Simulation summary

Compound & Symmetry & Functional & Remark & E_form [eV atom⁻¹] \\
\hline
AlRuCo & P3m1, #156 & HSE06 & doubtful & -0.1 \\
Ta₃Hf₂Nb₃C₈ & P2/m, #10 & vdW-DF2 & doubtful: it includes the strain energy of another functional's geometry & -0.6 \\
Ru₄WTa₅ & P4/mmm, #123 & HSE06 & - & -0.4 \\
GaMn₃ & Pm3̄m, #221 & revTPSS & - & 0.0 \\